## MgZnO₂ in space group Pmc2₁ doped to 2.6×10²¹ cm⁻³ with Ga on the Zn sublattice (12.5% of sites), ordered alloy, periodic array of neutral dopants, at the undoped r2SCAN lattice, no spin-orbit coupling
TASK on r²SCAN geometries results
remark: not checked against measurements
dopant-induced energy shift of the lowest-lying state split from the valence-band edge: -0.499 eV
weight of the lowest split VBM level in the spectral function: 8 %
ΔE on doping of the 2nd-lowest split VBM level: -0.068 eV
VBM spectral weight (second split component from the bottom): 79 %

## Ga_Zn-doped Zn₂SnO₄ (P₄₁₂₂) at 12.5% site fraction, 3.1×10²¹ Ga/cm³, periodic array of neutral dopants, site beside 6 O, at the undoped r2SCAN lattice, site symmetry 2, no spin-orbit coupling
HSE06 on r²SCAN geometries results
remark: not checked against measurements; another form is close in energy, and other methods may prefer it; the valence band edge is ill-defined
dopant-induced energy shift of the lowest-lying state split from the valence-band edge: -1.001 eV
weight of the lowest split VBM level in the spectral function: 15 %
ΔE on doping of the 2nd-lowest split VBM level: -0.095 eV
VBM spectral weight (second split component from the bottom): 51 %
doping-induced shift of the third-lowest level into which the valence band edge splits: 0.052 eV
spectral weight of the third-lowest VBM-derived level: 24 %

## Ti-doped 2H-MoS₂ (P63/mmc, 12.5% of Mo sites substituted, 2.3×10²¹ cm⁻³), bulk layered crystal, periodic array of neutral dopants, at the undoped r2SCAN+rVV10 lattice, no spin-orbit coupling
r²SCAN on r²SCAN+rVV10 geometries results
remark: not checked against measurements
dopant-induced energy shift of the lowest-lying state split from the valence-band edge: -0.628 eV
weight of the lowest split VBM level in the spectral function: 19 %
ΔE on doping of the 2nd-lowest split VBM level: 0.433 eV
VBM spectral weight (second split component from the bottom): 79 %